We ran PBEsol+U on La1 Nd1 Pt6 Rh4 [Immm] (remark: doubtful: it includes the strain energy of another functional's geometry) and found that its energy relative to the composition-weighted average of LaRh₂Pt₃ and NdRh₂Pt₃ in their Cmmm forms is 48.39 meV atom⁻¹.